Calculated properties

Formula; Case; Method; Remark; Result
pseudomorphic Ir/Cu(111); -; r2SCAN+rVV10; this method missed its lab check on wetting; "energy change per atom on transferring metal from its unstrained bulk to monolayer 1 (negative when it wets) 0.51 eV; formation energy of the first monolayer per unit area, from the bulk metal and the bare substrate 1.48 J/m²; energy released per atom on forming the first monolayer from free gas-phase atoms (positive if exothermic) 7.07 eV; energy change per atom on swapping the first monolayer with the substrate's outermost layer 0.09 eV"
substitutional Ta at the Mo site in a freestanding 2H-MoS2 monolayer under a tensile biaxial strain of 4%; -; HSE; such sites, shapes and spins missed their lab check; "total spin moment, charge state +1 0.0 Bohr magnetons; shortest Ta–S interatomic distance at charge +1 2.46 Å; Ta Bader charge, charge state +1 1.95 e; total spin moment, charge state 0 1 Bohr magnetons; shortest Ta–S interatomic distance at charge 0 2.47 Å; Ta Bader charge, charge state 0 1.95 e"
wz-AlN with a cation-site In concentration of 16.7%; (0001) film, +2% biaxial strain, Al40In8N48 SQS cell, homogeneous polarization switching via the h-BN-like structure; r2SCAN+rVV10; -; "V‡ per cation site 20.49 Å³; saddle-point c/a ratio 1.397; theoretical energy band gap (at the transition state) 2.8 eV"
decomposition of SiBrCl2* into SiCl2* and Br* over Si/Ti-terminated TiSi2(131) in the C54 phase (lattice constants ordered a < b < c); -; rev-vdW-DF2; -; "length of the breaking Si-Br bond in the transition state 2.90 Å; abs(ν_imag) at the TS, rigid slab 76 cm⁻¹; total net Bader charge of the adsorbed species in the TS geometry -0.87 e; ΔE_ZPE‡ for the forward reaction -0.01 eV"
dissociative ionization of gas-phase ZrH3(SH) by electron impact to give ZrH2(SH)⁺ + H + 2e⁻; -; r2SCAN-D4//ωB97X-D3(BJ); not checked against measurements; E_th (thermochemical, 0 K) 10.14 eV
a-InGaZnO4 cooled at a rate of 3 × 10¹² K/s; "Ga atom (neighbours O at 1.82, 1.85 and 1.87 Å; nearest metal Zn at 3.04 Å; 1.8 Å from the defect) with the most spin in its sphere at an O vacancy (charge +1; the missing O was bonded to 1 In and 2 Ga; nearest metals Ga at 1.8 Å, Ga at 2.0 Å, In at 2.5 Å, In at 3.2 Å and Ga at 3.7 Å)"; HSE06 on r2SCAN geometries; "not checked against measurements; a learned potential made the glass; this method's Ga and In couplings were 30 to 70% too small in two measured radicals; the isotropic part lacks core polarization; this form is never the stable one in HSE06"; "Ga-69 isotropic HFCC 998 MHz; smallest-magnitude principal value of the ⁶⁹Ga hyperfine tensor 942 MHz; ⁶⁹Ga hyperfine coupling A_yy (intermediate-magnitude principal value) 944 MHz; ⁶⁹Ga hyperfine tensor eigenvalue of greatest magnitude 1108 MHz"
a-Al2O3 surface covered with fluorine at 7.2 atoms/nm²; "reaction MoO2Cl2 → MoO2Cl* + Cl* at a full inhibitor layer of aniline (bound by aniline → aniline*; 0.9 per nm²), 1.11 nm² of surface per supercell"; ωB97M-V//r2SCAN+rVV10; "not checked against measurements; from a constrained structure, not a true saddle; one patch of a glass that a learned potential made; the constraint may raise the top; the slab has a lower form"; "TS energy relative to separated reactants -0.49 eV; energy barrier with respect to the adsorbed state 0.47 eV"
bond-breaking step that turns adsorbed SiCl2CH3 into adsorbed SiClCH3 plus chlorine adatom on Ni/Si-terminated NiSi(111); -; r2SCAN+rVV10//rev-vdW-DF2; the same calculation in rev-vdW-DF2 missed its lab check; reaction barrier measured from the adsorbed reactant 0.23 eV
a-SiO2 with a surface OH coverage of 4.1 per nm²; "reaction [C2F3O2]* + Ru(tmm)(CO)3 → [C2F3O2]Ru(tmm)(CO)2* + CO (Ru(tmm)(CO)3 = tricarbonyl(trimethylenemethane)ruthenium) at a full inhibitor layer of CF3COOH (bound by CF3COOH + OH* → C2O2F3* + H2O; 3.4 per nm²), at a gas pressure of 10 Pa, in a 1.45 nm² simulation cell"; transition-state theory on ωB97M-V//r2SCAN+rVV10; "not checked against measurements; an unconfirmed saddle; one patch of a glass that a learned potential made; the slab has a lower form; with estimated vibrations"; "Arrhenius E_a of the reaction from the adsorbed state at 250 °C 1.73 eV; log10 of the forward rate constant from the adsorbed state (s⁻¹) at 250 °C -4.8; log10 of the reverse rate constant in s⁻¹ at 250 °C 7.1; log10 of the reaction probability at 250 °C -17.4"
an isolated pair of neutral C and Hf atoms; lowest electronic state found, relative to the separate atoms; scalar-relativistic ωB97M-V; "not checked against measurements; lacks spin-orbit coupling, which matters here"; "interatomic potential energy U(r) at r = 1.4 Å 0.798 eV; interatomic potential energy U(r) at r = 1.5 Å -1.725 eV; interatomic potential energy U(r) at r = 1.6 Å -3.171 eV"
amorphous Ta2O5 with 4.7 OH per nm²; "reaction [C2H5O]* + Ru(tmm)(CO)3 → [C2H5O]Ru(tmm)(CO)2* + CO (Ru(tmm)(CO)3 = tricarbonyl(trimethylenemethane)ruthenium) at a full inhibitor layer of ethanol (bound by EtOH + OH* → C2H5O* + H2O; 4.7 per nm²), 1.27 nm² cell, gas at 10 Pa"; transition-state theory on r2SCAN+rVV10; "not checked against measurements; from a constrained structure, not a true saddle; one patch of a glass that a learned potential made; the slab has a lower form; the true top may be higher; with estimated vibrations"; "Arrhenius E_a of the reaction from the adsorbed state at 250 °C 2.07 eV; log10 A (s⁻¹), reaction from the adsorbed state, 250 °C 12.8; log10 of the forward rate constant from the adsorbed state (s⁻¹) at 250 °C -7.2; log10 of the reaction probability at 250 °C -20.8"
dissociative (e,2e) ionization of gas-phase NiCl2(NH3) to NH3⁺ and neutral NiCl2; -; r2SCAN-D4//ωB97X-D3(BJ); not checked against measurements; E_th (thermochemical, 0 K) 11.11 eV